| compound | system | method | remark | result |
|---|---|---|---|---|
| amorphous InGaZnO4 with 6.9 OH per nm² | band of the bend of OH bonded to Ga and In (mixed with the bend of OH bonded to two Zn; the 3rd highest in wavenumber of 4 such; one mode per cell) at the reacting site after the step O-H* + WF6 → O-WF5* + HF, 1.2 nm² cell | rev-vdW-DF2 | not checked against measurements; one small patch, and a learned potential made the glass; the product may have lower forms | surface-normal component of the infrared intensity per cell 5.9 km/mol |
| OH-terminated α-cristobalite SiO2(101) with 4.9 single Si-OH groups per nm² | band of the rock of CH3 bonded to C (mixed with the twist of CH2 bonded to C and Mo; the higher in wavenumber of 2 such; one mode per cell) at the reacting site after the step O-MoCl4* + AlEt3 → O-MoEtCl3* + AlEt2Cl (earlier: MoCl5 binds at O-H and loses Cl as HCl), cell area 1.6 nm² | rev-vdW-DF2 | not checked against measurements; the product may have lower forms | surface-normal component of the infrared intensity per cell 0.0 km/mol |
| β-Si3N4(0001) (NH2: 6.0 nm⁻², NH: 6.0 nm⁻²) | band of the antisymmetric N-H stretch of NH2 bonded to Si (one mode per cell) at the reacting site after the step N-H* + Hf(NMe2)4 → N-Hf(NMe2)3* + HNMe2, cell area 1.5 nm² | PBEsol | not checked against measurements; the product may have lower forms; rough, from few k-points | absolute IR intensity A per cell (E ∥ surface, both directions summed) 19 km/mol |
| otherwise hydrogen-terminated Si(110) surface | band of the bend of SiH bonded to three Si (4 modes per cell) beside the reacting site before the step SiH3CH3(g) → SiH3* + CH3* (at two bonded surface atoms (bare Si and bare Si)), cell area 1.3 nm² | rev-vdW-DF2 | not checked against measurements | surface-normal component of the infrared intensity per cell 1.9 km/mol |